Simulation summary

Ca2Ga2GeRh5 (P4/mbm) was studied in r2SCAN meta-GGA, where its g(EF) equals 0.24 per eV per atom.
Pd8Sb3 (R-3c) was studied in r2SCAN meta-GGA, where its g(EF) equals 0.35 per eV per atom.
CoFeGe4 (Cmmm) was studied in r2SCAN meta-GGA, where its g(EF) equals 0.20 per eV per atom.
Cr6CN (P-1) was studied in r2SCAN meta-GGA, where its g(EF) equals 0.26 per eV per atom.